r2SCAN meta-GGA gives an In atom (bonded to 6 O; 3.45 Å from the defect) at an O vacancy with one H 2.9 Å away (charge -1; as H on metal; the missing O was bonded to 2 Ga and 1 Zn; the metals nearest to the vacant site are In at 2.1 Å, In at 2.1 Å, Zn at 2.2 Å, Zn at 3.3 Å and Ga at 3.4 Å) in amorphous In-Ga-Zn-O (In:Ga:Zn = 2:1:2) (remark: such values missed their lab check, which had only other elements; a learned potential made the glass; it may ionize in a larger cell; metals trap two of the electrons, and in HSE06 such forms are almost never as stable as charge +1; includes a lasting rearrangement of the glass) a C_Q(¹¹⁵In) of 66 MHz and an EFG tensor asymmetry of 0.70. r2SCAN ΔSCF gives an O atom (bonded to 1 Si at 1.69 Å and 3 Hf at 2.22 to 2.46 Å; bonded to the added Si; 4.3 Å into the monoclinic HfO2(010) from the electrode's outer plane) at Si on Hf's site (3.6 Å into the monoclinic HfO2(010) from the electrode's outer plane) in a stack of monoclinic HfO2(010) between TiN(001) electrodes with 3.7 more O per nm² (remark: atoms' shifts narrowly missed their lab check; one small model of the interface; includes a wider rearrangement of the stack; the oxide's binding energies are probably too high) an O 1s BE (vs. EF, calibrated to one measured line) of 532.14 eV. r2SCAN meta-GGA predicts that an In atom (neighbours O at 2.11, 2.14, 2.23, 2.24, 2.28 and 2.35 Å; nearest metal Ga at 3.03 Å; 5.74 Å from the defect) at an O vacancy with one H 2.5 Å away (charge 0; as H on metal; the missing O was bonded to 2 In and 2 Zn; the metals nearest to the vacant site are In at 2.3 Å, Zn at 2.4 Å, Zn at 2.4 Å, In at 2.8 Å and Zn at 2.9 Å) in InGaZnO4 in the amorphous phase (remark: not checked against measurements; a learned potential made the glass; it may ionize in a larger cell; this method's Ga and In couplings were 30 to 70% too small in two measured radicals; the isotropic part lacks core polarization; this form is never the stable one in HSE06) has an A_iso(¹¹⁵In) of 246 MHz, a weakest principal hyperfine coupling to the indium-115 nucleus of 242 MHz, a ¹¹⁵In HFCC (intermediate-magnitude principal component) of 242 MHz and a ¹¹⁵In A-tensor principal value (largest by absolute value) of 254 MHz. RPBE//r2SCAN+rVV10 gives the ligand transfer F* + Hhfac → hfac* + HF, which hands hfac to a top Zr atom (originally bonded to 6 F) on β-ZrF4(100) surface (simulation cell with a 1.54 nm² cross-section parallel to the surface) (remark: not checked against measurements) a ΔE of the deepest bound state found vs. the separated reactants of 0.57 eV and a reaction energy from the most stable bound state found to the separated products of 0.05 eV. r2SCAN+rVV10 predicts that rutile TiO2 with 1 Sb for Ti and 1 N for O in 16 formula units (lowest arrangement found, stress-free, space group Fmm2) (remark: not checked against measurements) has an average bond length at the Ti sites of 1.957 Å, a shortest Ti–ligand distance of 1.887 Å, a CN_eff(Ti) of 5.9, a largest deviation of Ti from its ideal lattice site of 0.11 Å, an average bond length at the Sb sites of 1.988 Å and a shortest Sb–ligand distance of 1.973 Å. HSE06 hybrid DFT gives H at an interstitial site in amorphous In-W oxide (In:W = 14:1 at. ratio) (sample #3, 156 atoms) (remark: a learned potential made the glass; not checked against measurements; the RPA puts such levels lower in energy) a (+1/-1) transition level below the conduction band minimum (most stable site for each charge state, hydride only for charge -1) of -1.26 eV. r2SCAN with a full core hole predicts that an O atom (neighbours Ga at 1.81 Å (which has 4 O), Ga at 1.82 Å (4 O), Zn at 2.09 Å (4 O)) in amorphous ternary oxide containing gallium and zinc in a mole ratio of 5 to 1 (quenched structure 8, no defects, broadening of 1 eV, energy axis shifted so the ZnO peak matches experiment) (remark: such values missed their lab check; a learned potential made the glass) has an oxygen K-edge photoabsorption onset (defined by σ reaching 0.25 Mb) of 532.53 eV, an O K-edge absorption centroid position in the 528–548 eV window of 538.85 eV, an energy of the 1st of 2 peaks in the oxygen K-edge X-ray absorption spectrum of 534.7 eV and an E_peak (O K-edge XAS, 2nd of 2 peaks) of 538.3 eV. r2SCAN meta-GGA gives an In atom (bonded to 5 O; to 4 O without the defect; 3.39 Å from the defect) at interstitial H (charge -1; as a hydroxyl; nearest metals In at 2.6 Å, In at 2.6 Å, In at 2.7 Å, Ga at 3.1 Å and In at 3.1 Å) in amorphous In-Ga-Zn oxide (In:Ga:Zn = 4:1:1) (remark: not checked against measurements; a learned potential made the glass; metals trap two of the electrons, and in HSE06 such forms are almost never as stable as charge +1; includes a lasting rearrangement of the glass; without the cell's charged background, about 0.2 eV higher per unit of positive charge; with the core hole its sign may differ) an initial-state indium 1s core-electron binding energy minus its mean value in the film without defects of -0.20 eV and an In 1s BE shift (initial state only, same atom, defective minus pristine) of -0.01 eV. rev-vdW-DF2 predicts that the band of the antisymmetric C-H stretch of CH3 bonded to N (the lower in wavenumber of 2 such; 4 modes per cell) at the reacting site after the step Hf(NMe2)4 → Hf(NMe2)3* + NMe2* on clean Ru(0001) (cell covering 1.0 square nanometres) (remark: not checked against measurements; the product may have lower forms) has an IIR per cell (E ⊥ surface) of 18 km/mol. r2SCAN meta-GGA gives an O atom (bonded to 4 In; to 3 In and 1 Zn without the defect; 2.38 Å from the defect) at an O vacancy holding one H (charge -1; as H on metal; the missing O was bonded to 3 In and 1 Zn; nearest metals Zn at 1.7 Å, In at 1.9 Å, In at 2.7 Å, Zn at 3.1 Å and In at 3.2 Å) in amorphous In-Ga-Zn-O (In:Ga:Zn = 5:1:6) (remark: such values missed their lab check; a learned potential made the glass; metals trap two of the electrons, and in HSE06 such forms are almost never as stable as charge +1) a ¹⁷O QCC (C_Q) of 3.51 MHz and an EFG tensor asymmetry of 0.36. r2SCAN+rVV10 gives the etch step (*N)2(*NH)Si(OH) + H2O(g) → (*N)(*NH)Si(OH)2 + *NH (H2O breaking the Si-N back bond (to *N), with a neighbouring group of the surface as the proton's relay) on β-Si3N4(0001) with surface group densities of 6.0 nm⁻² for OH and 6.0 nm⁻² for NH (computational cell spanning 1.50 nm² in the surface plane) (remark: the surface is metastable, as it has a lower form) a length of the new silicon–oxygen bond in the reaction product of 1.65 Å, a length of the new oxygen–hydrogen bond in the reaction product of 0.96 Å and a length of the new nitrogen–hydrogen bond in the reaction product of 1.01 Å. LDA on r2SCAN+rVV10 geometries predicts that a t-Hf0.5Zr0.5O2 (101) slab in vacuum (P42/nmc, 6 cation layers) (indexed on a 3.6 × 3.6 × 5.2 Å cell, Hf and Zr in alternate planes, 1×2 cell, bare, doped with 2 La for Hf and 1 O vacancy per 90 Å² cell, dopants in the middle layers) (remark: not checked against measurements; the doped film is only metastable; its sign can depend on which middle layer the dopants took) has a doping-induced shift in the vacuum-level offset (high-E_vac side minus low-E_vac side, as assigned before doping) of 0.00 eV. r2SCAN + one-dimensional multiphonon theory with HSE06 coupling predicts that a Se atom occupying an O lattice site in monoclinic ZrO2 in #14 (O site surrounded by 3 Zr atoms averaging 2.09 Å away, m_tot(q = 0) = 0 μB, m_tot(q = -1) = 1 μB) (remark: one charge would lose its carrier to a band; from an extrapolated curve; such values missed their lab check badly, and real capture can be far faster) has an electron capture cross section by direct multiphonon emission at 300 K for the defect in charge state 0 of 1.7e-16 cm². transition-state theory on HSE06-D3(BJ)//r2SCAN+rVV10 gives the reaction O-SiHMe(OEt)* + H2O → O-SiHMe(OH)* + EtOH (co-reactant's ligand exchange; following O-H* + SiHMe(OEt)2 → O-SiHMe(OEt)* + EtOH; the grafted Si is bonded to one O of the surface) on (101) surface of α-cristobalite SiO2 with 4.9 Q³ silanols per nm² (calculated in a cell of 1.63 square nanometers) (remark: r2SCAN+rVV10 missed its lab check on barriers; a higher saddle may lie on the way) a log10 of the number of barrier crossings per second per free site from the gas at 1 Torr and 100 °C of -6.5, a log10 of the number of barrier crossings per second per free site from the gas at 1 Torr and 200 °C of -5.1, a log10 of the number of barrier crossings per second per free site from the gas at 1 Torr and 300 °C of -4.2, a log10 of the number of barrier crossings per second per free site from the gas at 1 Torr and 400 °C of -3.5, a log10 of the rate constant (s⁻¹) for reaction from the adsorbed state at 100 °C of -4.7 and a log10 of the rate constant (s⁻¹) for reaction from the adsorbed state at 200 °C of -1.3. HSE06 on r2SCAN geometries gives a Zn atom (bonded to 5 O; to 4 O without the defect; 2.23 Å from the defect) at interstitial H (charge -1; as a hydroxyl; nearest metals Zn at 2.2 Å, Zn at 2.4 Å, Zn at 2.5 Å, In at 2.7 Å and In at 2.7 Å) in amorphous In-Zn oxide (In:Zn = 1:2) (remark: such values missed their lab check; a learned potential made the glass; metals trap two of the electrons, and in HSE06 such forms are almost never as stable as charge +1; includes a lasting rearrangement of the glass) a C_Q(⁶⁷Zn) of 20.9 MHz. r2SCAN+rVV10 predicts that acetylacetone (enol) adsorbed on GaAs(100)-(2×2), ending in As dimers with one H each (coverage 0.78 × 10¹⁴ cm⁻², molecular state) has a shortest nonbonded O···As distance between adsorbate O and surface As of 3.05 Å. rev-vdW-DF2 predicts that breakdown of SiCl2OCH(CH3)2 already adsorbed on Si/Ti-terminated Ti5Si3(0001) into CH3CH(CH3)O* and SiCl2* (remark: this method missed its lab check; the program warned about an electronic state; the barrier may be too low, as DFT didn't follow the whole path) has an energy barrier for the surface reaction from the adsorbed initial state of 0.93 eV. LDA on PBEsol geometries gives randomly placed interstitial C atoms in CoSi in P213 (6.2 per 100 lattice sites, begun with parallel moments) (remark: the interstitials may not be on their most stable site; a cell changed shape, which a film might not allow; not fully relaxed) a mean absolute value of the on-site magnetic moments mi of 0.00 μ_B and a largest local magnetic moment magnitude of 0.00 μ_B. LAK on r2SCAN geometries predicts that an O atom (bonded to 1 In and 3 Zn at 1.96 to 2.12 Å) (the higher in coupling of 2 such) in amorphous ternary oxide containing indium and zinc in a mole ratio of 2 to 1 (no defects, quench #7) (remark: such values missed their lab check; a learned potential made the glass; the sign means little, as η is near 1) has a ¹⁷O QCC (C_Q) of -2.27 MHz. r2SCAN with half a core hole predicts that an O atom (of a hydroxyl; neighbours In at 2.12 Å (which has 5 O), In at 2.21 Å (6 O); H at 0.993 Å; 0.99 Å from the defect) at interstitial H (charge +1; as a hydroxyl; nearest metals In at 2.6 Å, In at 2.7 Å, In at 2.8 Å, In at 2.9 Å and In at 3.1 Å) in amorphous ternary oxide containing indium and zinc in a mole ratio of 5 to 1 (remark: such values missed their lab check; a learned potential made the glass) has an E_onset(with defect) − E_onset(without defect) for the same atom's O K-edge absorption of 1.87 eV and a shift in the center of gravity of the O K-edge absorption relative to the same atom without the defect of 1.61 eV. HSE06-D3(BJ)//r2SCAN+rVV10 gives the etch step (*Ge)2Ge(OH)2 + H2O(g) → (*Ge)Ge(OH)3 + *GeH (H2O breaking the Ge-Ge back bond; once the site has reacted with 1 H2O) on H/Ge(100)-(2×1) with H-Ge-Ge-H dimers (computational cell spanning 1.28 nm² in the surface plane) (remark: not checked against measurements) a pre-reaction adsorption energy (negative = favorable) of -0.48 eV and an energy of the product state with respect to the non-interacting reactants of 0.31 eV. DD-r2SCAN gives a Be atom occupying a Ga lattice site adjacent to a Be atom occupying a Ga lattice site in wurtzite GaN in #186 (lowest formation energy configuration for each q) (remark: the pair may not be bound; not checked against measurements) a relaxation volume in charge state -2 with the Fermi level at the valence band maximum of -12.4 Å3, a relaxation volume at charge -2, Fermi level at the bottom of the conduction band of -24.4 Å3, a strain derivative of the defect formation energy, dE_f/dε, for biaxial tension in the (001) plane, q = -2, EF at the VBM of 304 meV/%, a strain sensitivity of the defect formation energy under [100] uniaxial tensile stress, signed minimum over orientations (q = -2, Fermi level at VBM) of 99 meV/% and a strain coefficient of the formation energy (tension positive) for uniaxial loading along [100] with free lateral relaxation, most positive over orientations, charge -2, Fermi level at EV of 104 meV/%. ωB97M-V/C-PCM//B3LYP-D4 with no outer waters predicts that the aqueous equilibrium [CrO2(OH)2] + C6H8O7 ⇌ [CrO2(C6H7O7)(OH)] + H2O (ligand, in any protonation state: citrate) (remark: not checked against measurements, and ωB97M-V/SMD's mean absolute error on binding constants is 9.3 log units) has a base-10 logarithm of the equilibrium constant at 25 °C of -4.1. HSE06 hybrid DFT gives Au at a substitutional site adjacent to Ge at a substitutional site in diamond cubic Si (overall spin moment 2 μB when the defect charge is +1, 3 μB when it is 0) (remark: the spin is unsure) a mass-weighted atomic displacement between the relaxed +1 and 0 charge states of 1.44 amu^½ Å and a largest single-atom relaxation between charge states +1 and 0 of 0.06 Å.